Simulation summary

* CaPbOPo in P4/nmm, no. 129: LDA (remark: doubtful: it includes the strain energy of another functional's geometry) mixing energy relative to Pb₂OPo and Ca₂OPo in the P4/nmm structure 139.2 meV per atom